Calculated properties

We ran r2SCAN+rVV10 on Lu(0001) deposited on La$_2$SiO$_5$(10-1) (remark: this method failed a lab check: work of separation) and found that its ideal work of separation is 1.49 J m⁻².

We ran r2SCAN+rVV10 on Ag(111) deposited on CaMoO$_4$(101) and found that its shortest interfacial contact distance is 2.42 Å and its interface dipole (ID) is 0.936 eV.

We ran r2SCAN+rVV10 on TiAlN$_2$(001) [rock salt (100)] deposited on SrMg$_2$N$_2$(10-11) and found that its shortest interfacial contact distance is 1.93 Å and its interface dipole (ID) is 1.90 eV.

We ran r2SCAN+rVV10 on Ni$_3$P(100) deposited on CuAl$_2$(211) and found that its ideal work of separation is 3.39 J m⁻², its shortest interfacial contact distance is 2.26 Å and its work function difference (film minus the substrate) is 0.637 eV.